Calculated properties

With DFT-r2SCAN, we obtain for Cd6 S4 Se1 Te1 (space group No. 8) a cell volume per atom of 27.4 A^3/atom.
With MACE-MPA-0 (machine-learned potential), we obtain for Ta2CSn (space group R-3m) a G_Hill of 80.52 GPa, a Hill-averaged Young's modulus of 210.7 GPa, an elastic stiffness constant C11 of 314.6 GPa, an elastic stiffness constant C12 of 131.1 GPa, an elastic stiffness constant C13 of 113.2 GPa and an elastic stiffness constant C33 of 303.9 GPa.
Calculations on Cd1 Cu2 S2 Se2 Sn1 (space group No. 42) with HSE12+SOC yield a computed smallest valence-to-conduction band gap at the same k-point of 1.148 eV.
With BEEF-vdW, we obtain for Ir1 Rh1 (space group No. 166) a cell volume per atom of 14.4 A^3/atom.
With DFT-PBEsol, we obtain for Cd3 Mg2 S1 Se4 (space group No. 160) an elastic stiffness constant C13 of 35.90 GPa, an elastic stiffness constant C33 of 81.32 GPa, an elastic stiffness constant C44 of 13.34 GPa, a Poisson's ratio (Hill) of 0.362, a polycrystalline longitudinal elastic wave velocity vl of 3.969 km/s and a transverse sound velocity vt of the polycrystalline aggregate of 1.844 km/s.
With HISS, we obtain for MnPtF6 (space group R-3) (+1% uniaxial strain along [11-20]) a computed band-gap energy of 4.96 eV.
With DFT-HSE06, we obtain for Bi4 Ir4 Se3 Te1 (space group No. 146) a formation energy of -0.39 eV/atom.
Calculations on Mg2 Ni1 Sc2 (space group No. 139) ((001) in-plane biaxial strain of -2%) with MACE-MPA-0 (machine-learned potential) yield a lowest zone-centre optic mode frequency (negative when imaginary) of 96.81 cm-1.
With DFT-PBEsol, we obtain for B2 RuSi (applied [110]–[001] shear of +3.38%) a lowest zone-centre optic mode frequency (negative when imaginary) of 199.8 cm-1.
With DFT-PBEsol, we obtain for Cl6 Cs1 Mo1 Na1 (space group No. 149) ((0001) in-plane biaxial strain of -2.4%) (remark: without LO-TO splitting) a highest phonon wavenumber at q = 0 (without LO–TO splitting) of 328 cm-1.
Calculations on C2 N2 Ni1 S1 Se1 (space group No. 8) with rVV10 yield a cell volume per atom of 16.8 A^3/atom.
With DFT-HSE06, we obtain for B2 Ni2 Sc1 (space group No. 15) (lattice fixed to that of YNi2B2) an electronic density of states near the Fermi level (within about 0.2 eV) of 0.360 states/eV per atom.
Calculations on Al1 P1 S4 (space group No. 82) ((001) biaxial strain, ε∥ = +1.5%, ε⊥ = 0) with DFT-r2SCAN yield a computed smallest valence-to-conduction band gap at the same k-point of 3.052 eV.
With DFT-r2SCAN, we obtain for In1 Lu1 S2 (space group No. 160) a formation energy of -1.59 eV/atom.
Calculations on TaIr3Al2 (space group P4/mmm) with DFT-PBEsol yield an electronic density of states near the Fermi level (within about 0.4 eV) of 0.294 states/eV per atom.
With DFT-PBEsol, we obtain for As1 Li1 Sn1 (space group No. 166) an elastic stiffness constant C44 of 36.43 GPa, a Poisson's ratio (Hill) of 0.232, a polycrystalline longitudinal elastic wave velocity vl of 3.993 km/s, a transverse sound velocity vt of the polycrystalline aggregate of 2.358 km/s and a Debye temperature from elastic constants of 278.7 K.